DFT results

formula & symmetry & theory & result \\
\hline
Ba$_{2}$ZnSi$_{2}$O$_{7}$ & C2/c, no. 15 & DFT (r2SCAN) & Zn quadrupolar coupling constant C$_{Q}$ (absolute value) 10.9 MHz; highest nuclear quadrupole resonance frequency of zinc 3.07 MHz; principal component of the electric field gradient at the silicon site 3.52 ×10²¹ V/m²; Si-site field-gradient asymmetry parameter 0.63 \\
BaCu$_{2}$Zn$_{3}$ & Cmcm, no. 63 & DFT (r2SCAN) & Cu quadrupolar coupling constant C$_{Q}$ (absolute value) 13.1 MHz; highest nuclear quadrupole resonance frequency of copper 6.75 MHz \\
HfRuAl & Cmcm, no. 63 & DFT (r2SCAN) & Ru quadrupolar coupling constant C$_{Q}$ (absolute value) 37.5 MHz; highest nuclear quadrupole resonance frequency of ruthenium 11.2 MHz; principal component of the electric field gradient at the aluminum site 4.02 ×10²¹ V/m²; Al-site field-gradient asymmetry parameter 0.39; Al quadrupolar coupling constant C$_{Q}$ (absolute value) 14.2 MHz; highest nuclear quadrupole resonance frequency of aluminum 4.16 MHz \\
CoCrS$_{2}$ & P$\bar{4}$m2, no. 115 & r2SCAN+rVV10 & Cr quadrupolar coupling constant C$_{Q}$ (absolute value) 11.1 MHz; highest nuclear quadrupole resonance frequency of chromium 5.55 MHz; principal component of the electric field gradient at the sulfur site 3.63 ×10²¹ V/m²; S-site field-gradient asymmetry parameter 0.93; S quadrupolar coupling constant C$_{Q}$ (absolute value) 6.09 MHz; highest nuclear quadrupole resonance frequency of sulfur 3.45 MHz \\
EuPtSb & Pnma, no. 62 & DFT (r2SCAN) & Sb quadrupolar coupling constant C$_{Q}$ (absolute value) 117 MHz; highest nuclear quadrupole resonance frequency of antimony 33.5 MHz \\
GdSiO$_{3}$(OH) & P2$_{1}$/c, no. 14 & DFT (r2SCAN) & H quadrupolar coupling constant C$_{Q}$ (absolute value) 0.267 MHz; highest nuclear quadrupole resonance frequency of hydrogen 0.202 MHz; principal component of the electric field gradient at the silicon site 3.59 ×10²¹ V/m²; Si-site field-gradient asymmetry parameter 0.57 \\
CuTiF$_{6}$ (copper(II) hexafluorotitanate) & P$\bar{1}$, no. 2 & r2SCAN+U & Ti quadrupolar coupling constant C$_{Q}$ (absolute value) 27.6 MHz; highest nuclear quadrupole resonance frequency of titanium 5.91 MHz \\
BaTh(PO4)2 & C2 & DFT (r2SCAN) & Th quadrupolar coupling constant C$_{Q}$ (absolute value) 3166 MHz; highest nuclear quadrupole resonance frequency of thorium 947 MHz; principal component of the electric field gradient at the phosphorus site -2.63 ×10²¹ V/m²; P-site field-gradient asymmetry parameter 0.73 \\